harmonic transition-state theory on RPBE//rev-vdW-DF2 gives the reaction MoI4* → MoI3* + I* on Mo(110) precovered with 10.7 H per nm² (1.12 nm² cell) (remark: it may split as it lands; the barrier may be too high, as the path starts above the reactants' lowest state; may be too fast, as any rise to the separated fragments isn't counted) a decadic logarithm of the forward rate coefficient in s⁻¹ at 200 °C of 5.2, a decadic logarithm of the forward rate coefficient in s⁻¹ at 300 °C of 6.4 and a decadic logarithm of the forward rate coefficient in s⁻¹ at 400 °C of 7.3.
harmonic transition-state theory on optB88-vdW//rev-vdW-DF2 predicts that the reaction Ru(acac)2(CO)2* → Ru(CH3C(O)CHC(CH2)O)(acac)(CO)2* + H* on Ru(10-15) (acac: acetylacetonate) (remark: the same calculation in rev-vdW-DF2 missed its lab check on barriers; the barrier may be far too high, as the path may not begin at the reactant's lowest pose) has a decadic logarithm of the forward rate coefficient in s⁻¹ at 200 °C of 8.1, a decadic logarithm of the forward rate coefficient in s⁻¹ at 300 °C of 8.8 and a decadic logarithm of the forward rate coefficient in s⁻¹ at 400 °C of 9.3.
harmonic transition-state theory on RPBE//rev-vdW-DF2 gives the reaction IrCp(CO)2* → Ir(cyclo[CCHCHCHCH])(CO)2* + H* on Ir(111) precovered with 3.7 NH per nm² (1.61 nm² cell) (remark: an adsorbate's ring lies on the surface, and has nearly left its metal; the layer has a lower arrangement that the search missed; the layer rearranges into a higher form than its reference, and a lower one may exist; the search may have missed a lower arrangement of the layer; may be too fast, as any rise to the separated fragments isn't counted) a decadic logarithm of the forward rate coefficient in s⁻¹ at 200 °C of 5.1, a decadic logarithm of the forward rate coefficient in s⁻¹ at 300 °C of 6.6 and a decadic logarithm of the forward rate coefficient in s⁻¹ at 400 °C of 7.6.
harmonic transition-state theory on optB88-vdW//rev-vdW-DF2 gives the surface reaction Al(Me-amd)(CH3)* ⟶ Al(CH3)* + Me-amd* on an Al-terminated NiAl(100) slab (Me-amd: N,N'-dimethylacetamidinate) (remark: the same calculation in rev-vdW-DF2 missed its lab check on barriers) a decadic logarithm of the forward rate coefficient in s⁻¹ at 200 °C of 5.1, a decadic logarithm of the forward rate coefficient in s⁻¹ at 300 °C of 6.6, a decadic logarithm of the forward rate coefficient in s⁻¹ at 400 °C of 7.6 and a log10 kb (s⁻¹ per site, unit coverages) at 300 °C of 3.7.